## MgZr3N [No. 47], S(N) defect, 1 of 6 replaced
SevenNet-l3i5 (machine-learned potential) results
substitution energy E_sub: 1.6 eV

## Lu3TaO7 [C2221], La substituting for Lu (7-fold site), 1 in 12
PET-OMat-S+D3(BJ) (machine-learned potential) results
substitution energy E_sub: 0.7 eV

## Pt5Ge2 [No. 15]
PBEsol results
calculated band-gap energy: 0.0 eV

## Sc3Hf4Zr4 [No. 71]
PET-OMat-S (machine-learned potential) results
K_0: 73 GPa